{"compound": "Ga3Ti4V(100)", "space_group": "I4/mmm, No. 139", "method": "DFT (r2SCAN)", "remark": "on (100), with the saddle 0.87 eV below the gas", "barrier to splitting gaseous H2O in r2SCAN [eV]": 0.00}
{"compound": "BaZn12", "space_group": "I4/mmm", "system": "(101) surface", "method": "DFT (r2SCAN)", "remark": "on the first side of (101), O next to Ba, H to Ba and Zn", "barrier to splitting gaseous H2O in r2SCAN [eV]": 0.39, "barrier to splitting adsorbed H2O in r2SCAN [eV]": 1.06, "transition-state energy for splitting H2O in r2SCAN [eV]": 0.395}